Simulation summary

α-cristobalite SiO<sub>2</sub>(101) with 4.9 OCH<sub>3</sub> per 100 Å², etch step (*O)3Si(OCH3) + HF(g) + HF(g) → (*O)3SiF + CH3OH(g) + HF(g) (HF replacing OCH3, with a second HF as the proton's relay), 1.63 nm² slab model by transition-state theory on rev-vdW-DF2//r2SCAN+rVV10 (remark: r2SCAN+rVV10 missed its lab check on barriers) → decadic logarithm of the barrier-crossing rate constant in s⁻¹ from the adsorbed state at 25 °C -4.4, decadic logarithm of the barrier-crossing rate constant in s⁻¹ from the adsorbed state at 250 °C 2.0, decadic logarithm of the barrier-crossing rate constant in s⁻¹ from the adsorbed state at 600 °C 5.3